DFT results

Pb3Zr2HfO9 (P3m1) by r2SCAN => average electron effective mass 0.37 mₑ
TiSi3C4 (No. 160) by GFN1-xTB (tight binding) => average electron effective mass 2.21 mₑ
In3Al2As4Sb (Imm2) by HSE06 => average electron effective mass 0.07 mₑ
Sc3TaO7 (No. 20) by r2SCAN => average electron effective mass 1.54 mₑ
Cs2ZrBrCl5 (No. 8) by WC (remark: doubtful) => average electron effective mass 2.41 mₑ
ordered Hf0.8Zr0.2S1.2Se0.8 (No. 156) by r2SCAN+D3(BJ)-ATM => average electron effective mass 0.66 mₑ
KAgCdS2 (No. 13) by r2SCAN => average electron effective mass 0.47 mₑ
TlPS2TeSe (No. 1) by SCAN+rVV10 (remark: doubtful) => average electron effective mass 0.28 mₑ
Sr6HfO8 (No. 225) by r2SCAN => average electron effective mass 0.50 mₑ
In3PAs2 (No. 44) by r2SCAN => average electron effective mass 0.03 mₑ
ordered CuAlSTe0.5Se0.5 (No. 1) by LDA => average electron effective mass 0.20 mₑ
SrSnTe2 (R-3m) by LDA => average electron effective mass 0.19 mₑ
Rb2ZrCl4Br2 (No. 87) by r2SCAN (remark: doubtful) => average electron effective mass 2.14 mₑ
K3PS3 (R3m) by MS0 (remark: doubtful) => average electron effective mass 1.26 mₑ
CsRbCaBr4 (No. 107) by HLE17 (remark: doubtful) => average electron effective mass 1.04 mₑ
SrPtH2 (No. 166) by SCAN+rVV10 => average electron effective mass 0.33 mₑ